formula & system & method & remark & surface energy (mean of both faces, relative to the crystal and free H2O at 0 K) [J/m2] & energy change from the bare film (per H2O taken up, negative if favorable) [eV] \\
\hline
freestanding (011)-oriented monoclinic Hf$_{0.5}$Zr$_{0.5}$O$_{2}$ (P21/c) thin film with a thickness of 8 cation layers & alternating Hf and Zr planes, 2 H$_{2}$O adsorbed per 38 Å² cell on each surface & r2SCAN+rVV10 & this method missed its lab check & 0.27 & -1.899 \\